{"formula": "Pt2CdAl", "sg": "P4/mmm, No. 123", "xc": "r²SCAN", "remark": "doubtful", "mean Fermi velocity [10⁵ m/s]": 7.388}
{"formula": "ZrTiZn2Si4", "sg": "P4mm", "xc": "r²SCAN", "density [g/cm³]": 5.280, "mean distance to the nearest neighbour [Å]": 2.598, "lattice constant a [Å]": 3.684, "lattice constant c [Å]": 8.858, "mean distance from the Zn site to its 12 nearest neighbours [Å]": 2.729}